Simulation summary

At the r2SCAN+SOC level, Pd substituting for Rh (Pd_Rh) in tetragonal Rh-Ni-Al compound RhNi₃Al₄ in P4/mmm (substitution level 1/4) shows a ΔE_sub of 0.66 eV.
At the GGA-PBEsol level, Zn substituting for Si (Zn_Si) in tetragonal molybdenum nickel silicide (MoNi₂Si₂) in P4/mbm (substitution level 1/12) shows a ΔE_sub of 1.16 eV.
According to MS-B86bl, Sc substituting for Y in Mg3YPd4 in P4/mmm (1 in 4) (remark: doubtful: it includes the strain energy of another functional's geometry) has a ΔE_sub of -0.24 eV.
At the PET-MAD-S 1.6+D3(BJ) (machine-learned potential) level, P substituting for Se (P_Se) (next to 4 Cd) in rhombohedral Cd₂ZnS₂Se in R3 (substitution level 1/4) shows a ΔE_sub of 2.07 eV.
According to GGA-PBEsol, Cu substituting for Cr (Cu_Cr) in tetragonal Cr₂B (dichromium boride) in I4/mcm (substitution level 1/16) has a ΔE_sub of 1.49 eV.
At the vdW-DF3-opt1 level, In substituting for Si (In_Si) in monoclinic Sc₆SiS₅ in C2/m (substitution level 1/4) (remark: doubtful: it includes the strain energy of another functional's geometry) shows a ΔE_sub of 1.77 eV.
According to MACE-MPA-0 (machine-learned potential), Br substituting for S (Br_S) in monoclinic Ag₃SF₂ in C2/m (substitution level 1/5) (remark: doubtful: it relaxed to a cell whose proportions differ from the given one's by over 8%) has a ΔE_sub of -0.57 eV.
At the GGA-PBEsol level, Ta substituting for Np in NpSi2 in C2/c (1 in 8) shows a ΔE_sub of 1.17 eV.
At the r²SCAN level, Sn substituting for In in Sc4InAlN6 in Pmm2 (1 in 4) shows a ΔE_sub of 0.49 eV.
According to HSE06, Bi substituting for Sn (Bi_Sn) in monoclinic aluminum tin tungsten oxide (Al₂SnWO₈) in Cm (substitution level 1/4) has a ΔE_sub of 3.34 eV.
According to rev-vdW-DF2, I substituting for Te (I_Te) (next to 1 Nb and 2 W) in orthorhombic niobium tungsten molybdenum telluride (NbW₂MoTe₈) in Pmm2 (substitution level 1/16) has a ΔE_sub of -0.31 eV.
According to LDA, Pb substituting for In (Pb_In) (site 2 of 2) in orthorhombic In₃AlAs₂Sb₂ in Amm2 (substitution level 1/12) (remark: doubtful: it includes the strain energy of another functional's geometry) has a ΔE_sub of 0.98 eV.
According to GGA-PBEsol, Be substituting for Cu (Be_Cu) (site 2 of 3) in triclinic Cu₂C₃S₃ in P1̄ (substitution level 1/8) has a ΔE_sub of -0.47 eV.
At the GGA-PBEsol level, Al substituting for B (Al_B) in hexagonal yttrium iron cobalt boride (YFeCo₃B) in P6/mmm (substitution level 1/6) shows a ΔE_sub of 1.77 eV.
At the MACE-MPA-0 (machine-learned potential) level, I substituting for Te (I_Te) (site 1 of 4) in monoclinic Ge₄STe₃ in Cm (substitution level 1/12) shows a ΔE_sub of 0.08 eV.
According to r2SCAN+D3(BJ), Cd substituting for Al in AuAlS2 in Ibam (1 in 8) has a ΔE_sub of 2.23 eV.
At the r²SCAN level, Sn substituting for Si in Hf2Si in I4/mcm (1 in 8) shows a ΔE_sub of 1.63 eV.
At the LDA level, Cu substituting for Co (Cu_Co) in tetragonal Y-Ti-Co compound YTi₂Co₂ in I4/mmm (substitution level 1/10) (remark: doubtful: it includes the strain energy of another functional's geometry) shows a ΔE_sub of 0.81 eV.
According to mBEEF, Cu substituting for Ag (Cu_Ag) in chalcopyrite silver gallium selenide in I4̄2d (substitution level 1/10) (remark: doubtful: it includes the strain energy of another functional's geometry) has a ΔE_sub of 0.10 eV.
According to PET-MAD-S 1.6+D3(BJ) (machine-learned potential), Ge substituting for Sn (Ge_Sn) in tetragonal Cu₂ZnSnS₄ (CZTS) in P4̄2c (substitution level 1/4) has a ΔE_sub of 0.13 eV.
At the GGA-PBEsol level, Li substituting for Pd (Li_Pd) in monoclinic magnesium rhodium palladium boride (MgRh₂PdB) in P2/m (substitution level 1/6) shows a ΔE_sub of 0.16 eV.
At the HSE06+D3(BJ) level, Ag substituting for Zr in ZrS3 in P21/m (1 in 8) shows a ΔE_sub of 8.21 eV.
At the r²SCAN level, Y substituting for Zr (Y_Zr) in orthorhombic zirconium palladium silicide (ZrPdSi) in Pnma (substitution level 1/8) shows a ΔE_sub of 0.34 eV.
According to MACE-MPA-0+D3(BJ) (machine-learned potential), Ta substituting for Sn (Ta_Sn) in 2H-tin disulfide (substitution level 1/9) has a ΔE_sub of -1.50 eV.